Computed values

Al₅P₂As₂Sb(010) surface (Cm, monoclinic), film thickness 4.0 Å by WC => electron affinity 3.6 eV
Mo₄Rh₅Zn(110) surface (P4/mmm, tetragonal), film thickness 7.7 Å by r²SCAN => density of states within about 0.2 eV of the Fermi level 0.983 states/eV per atom
HfZr₂Ga₂(100) surface (P4/mbm, tetragonal), film thickness 3.6 Å by GGA-PBEsol => surface energy 2.3 J/m²
HfGeSiN₄ (I2₁2₁2₁, orthorhombic), Sb incorporated on the Si sublattice, substitution level 1/4 by PET-OMat-S (machine-learned potential) (remark: doubtful: it relaxed to a cell whose proportions differ from the given one's by over 8%) => substitution energy 5.2 eV
Zr₃Ta₃Ir₂ (R32, rhombohedral) by PET-OMat-S (machine-learned potential) => bulk modulus 175 GPa
Mg₄Pt₂Ga₃ (C2/m, monoclinic) by r²SCAN => density of states within about 0.2 eV of the Fermi level 0.238 states/eV per atom
W₄Mn₃Cr₅Ge₂Si₂ (Fmm2, orthorhombic) by MACE-MPA-0 (machine-learned potential) => formation energy 0.0 eV per atom
SrNiGe₂ (R3̄m, rhombohedral), neutral Ge on the Ni site, 32-atom supercell, elemental reference states by PET-OMat-S (machine-learned potential) => formation energy 1.1 eV